Calculated properties

DFT-HSE06 run on polar orthorhombic hafnium(IV) oxide (Pca21, orthorhombic), Ti at the Hf position, charge -2, spin 1, about C1 symmetry, nucleus: O with 3 Hf at 2.03 to 2.14 Å, 3.55 Å from the atom with the most spin (remark: the electron may be partly the host's own) finished: ¹⁷O hyperfine coupling (A_xx + A_yy + A_zz)/3 = -2.55 MHz, anisotropic ¹⁷O hyperfine coupling constant b (A∥ = a + 2b) = -0.60 MHz, quadrupolar coupling constant χ of oxygen-17 = 1.59 MHz, asymmetry parameter η = 0.49, spin-up minus spin-down electron count in the atom's Voronoi cell = 0.012 electrons, s-projected spin magnetization within the atom's PAW sphere = 0.001 electrons
DD-PBE0 on HSE06 geometries run on monoclinic ZrO2 (P21/c), Cl on O's site next to Mg on Zr's site, charge 0, spin 1/2, on the O site with 3 Zr at a mean 2.09 Å, about C1 symmetry, nucleus: O with 3 Zr at 2.06 to 2.17 Å, 2.56 Å from the atom with the most spin (remark: this charge is never the stable one) finished: ¹⁷O hyperfine coupling (A_xx + A_yy + A_zz)/3 = -13.8 MHz, anisotropic ¹⁷O hyperfine coupling constant b (A∥ = a + 2b) = -14.8 MHz, spin-up minus spin-down electron count in the atom's Voronoi cell = 0.086 electrons